GaRuNi2Sc4 (R-3m) by r²SCAN → intraband plasma frequency 3.93 eV, Fermi velocity v_F (rms) 4.42 ×10⁵ m/s, ρ·λ 15.0 ×10⁻¹⁶ Ω m², ω_p,min 3.85 eV, largest intraband plasma frequency 3.97 eV, electrical resistivity times electron mean free path (ρ·λ) for transport along the best axis 14.7 ×10⁻¹⁶ Ω m²
Ca3WN3 (Cmcm) by r²SCAN → intraband plasma frequency 1.78 eV, Fermi velocity v_F (rms) 2.39 ×10⁵ m/s, ρ·λ 42.1 ×10⁻¹⁶ Ω m², ω_p,min 1.21 eV, largest intraband plasma frequency 2.48 eV, electrical resistivity times electron mean free path (ρ·λ) for transport along the best axis 25.2 ×10⁻¹⁶ Ω m²